Computed values

## Ca2PdPtH8 [C2/m]
r2SCAN0 results
remark: doubtful: it includes the strain energy of another functional's geometry
ΔE_mix vs. Immm CaPtH4 and Immm CaPdH4: 0.081 meV atom⁻¹